Simulation summary

The neutral point defect Hf_Ir in cubic HfZrMoIr intermetallic (space group F-43m) (32 atoms/cell) was studied in PBEsol, where its average DOS within approximately ±0.4 eV of the Fermi level equals 0.651 states/eV per atom. Within PBEsol, the neutral point defect V_Y (6-fold site) in rhombohedral Y4TeSe2 (space group R-3m) (28 atoms/cell) is found to have an average DOS within approximately ±0.4 eV of the Fermi level of 0.651 states/eV per atom. Within r2SCAN, a neutral Au vacancy (site 1 of 3) in Au3Cu5Sn8 (space group P3m1) (48-atom cell) is found to have an average DOS within approximately ±0.4 eV of the Fermi level of 0.337 states/eV per atom. tetragonal Fe2GeSi (space group P4/mmm) was studied in r2SCAN (remark: doubtful: the average over energy may be far from the value at the Fermi level itself, and can even change the other way), where its average DOS within approximately ±0.4 eV of the Fermi level equals 0.369 states/eV per atom. Within PBEsol, the neutral point defect V_Ba in monoclinic BaZnIn intermetallic (space group C2/m) (24 atoms/cell) is found to have an average DOS within approximately ±0.4 eV of the Fermi level of 0.660 states/eV per atom. Within WC, MgTaRuCo (space group F-43m) is found to have an average DOS within approximately ±0.4 eV of the Fermi level of 0.321 states/eV per atom. A neutral Pt-on-Si antisite (site 1 of 3) in Y2PtNi3Si4 (space group P-4m2) (30-atom cell) was studied in HSE06, where its average DOS within approximately ±0.4 eV of the Fermi level equals 0.423 states/eV per atom. Within PBEsol, Cr3Ir (space group Immm) is found to have an average DOS within approximately ±0.4 eV of the Fermi level of 1.154 states/eV per atom. Sn substituting for Ga in LaRh2GaGe (space group I4mm) (1 in 5) was studied in HSE06, where its average DOS within approximately ±0.4 eV of the Fermi level equals 0.364 states/eV per atom. Within r2SCAN, the point defect Li_Al (site 1 of 3) in ZrGa2-type TiAl2 (on 1 of 24 sublattice sites) is found to have an average DOS within approximately ±0.4 eV of the Fermi level of 0.480 states/eV per atom. The neutral point defect Vac_P (next to 3 Ti and 3 V) in trigonal TiV3C2P2 (space group P3m1) (32 atoms/cell) was studied in HSE06, where its average DOS within approximately ±0.4 eV of the Fermi level equals 0.357 states/eV per atom. Within rev-vdW-DF2, tetragonal Ni2Al3 intermetallic (space group I4/mmm) is found to have an average DOS within approximately ±0.4 eV of the Fermi level of 0.273 states/eV per atom.